Computed values

According to LAK on r2SCAN geometries, an In atom (bonded to 5 O; 3.86 Å from the defect) at an O vacancy (charge +2; the missing O was bonded to 2 In and 1 Ga; nearest metals In at 1.9 Å, In at 2.5 Å, Ga at 2.7 Å, Ga at 3.4 Å and In at 3.8 Å) in low-density amorphous InGaZnO4 (4.75 g/cm³) (remark: such values missed their lab check, which had only other elements; a learned potential made the glass) has a ¹¹⁵In quadrupolar coupling constant C_Q of -205 MHz.